Simulation summary

Crystal & Symmetry & Case & Method & Remark & Result \\
\hline
beta-tridymite silicon dioxide & - & -1.6% (10-10) biaxial strain & PBE+D3(BJ) & doubtful & mh* (harmonic average over directions) 1.505 m_0 \\
TaNbO5 & Pm & +3% biaxial strain in the (001) plane, other dimensions held & DFT-PBEsol & doubtful & mh* (harmonic average over directions) 2.269 m_0; total energy per atom referenced to zero strain 39.48 meV per atom \\
La3O6Y & Cm & -1% (001) biaxial strain & DFT-PBEsol & doubtful & mh* (harmonic average over directions) 2.012 m_0 \\
AlN & F-43m & +1% biaxial strain in the (111) plane & DFT-PBE & - & mh* (harmonic average over directions) 0.641 m_0; total energy per atom referenced to zero strain 3.062 meV per atom; avg. in-plane stress (+ = tension) 4.586 GPa \\